Calculated properties

With HSE06+D3, we obtain for PbZnTe₂ (R3m) ((0001) biaxial strain, ε = -1%) a lowest optical phonon at the zone centre (negative if imaginary) of 19.17 cm⁻¹.

Calculations on theta-Al₂Cu (I4/mcm) ((100) biaxial strain, ε = -1.2%) with EAM (force field) yield an energy relative to the unstrained cell of 3.223 meV/atom and a mean in-plane stress, positive in tension of -2.920 GPa.

With GGA-PBEsol, we obtain for MnFe₃Se₄ (P-42m) a lattice constant a of 5.330 Å, a lattice constant c of 5.297 Å, a density of 5.941 g/cm³ and a mean distance to the nearest neighbour of 2.329 Å.

With GGA-PBEsol, we obtain for MgV₂O₅ (Cmcm) (applied [001]–[100] shear of +1.12%) a largest spin moment on one atom of 0.984 μB, an energy relative to the unstrained cell of 0.388 meV/atom and a shear stress of 0.868 GPa.

With GGA-PBEsol, we obtain for Hf₃Co₄Al (R-3m) a volume of 14.3 Å³/atom.

With GGA-PBEsol, we obtain for ordered Au₂Zn₀.₅Cd₀.₅O₄ (F-43m) (remark: doubtful: the cells may be in different spin or electronic states, so their differences needn't come from the stated change) a density of states within about 0.4 eV of the Fermi level of 0.863 states/eV per atom.

Calculations on Cs₂MoOBr₅ (I4mm) with GGA-PBEsol yield a net moment of 0.11 μB/atom.

Calculations on Cs₂KMoCl₆ (Fm-3m) with GGA-PBEsol yield a volume of 30.7 Å³/atom.

With SevenNet-0 (machine-learned potential), we obtain for ordered HfGe₀.₅Si₀.₅O₄ (I-4) a shear modulus (Hill average) of 91.12 GPa, a Young's modulus (Hill average) of 241.0 GPa, an elastic constant C11 of 398.5 GPa, an elastic constant C12 of 182.1 GPa, an elastic constant C13 of 142.4 GPa and an elastic constant C33 of 324.9 GPa.

With HSE, we obtain for AgAu₃Hg₄S₄ (P-1) a calculated smallest direct gap of 1.981 eV.

With HSE12s, we obtain for HfWNbC₃ (P3m1) a calculated band gap of 0.00 eV.

Calculations on WNi₃AlGa (P4mm) with MS-PBEl yield a reflectance at 589 nm of 48.62 %, a refractive index at 589 nm of 3.271, an extinction coefficient at 589 nm of 2.688, a refractive index at 193 nm of 1.890 and an extinction coefficient at 193 nm of 2.585.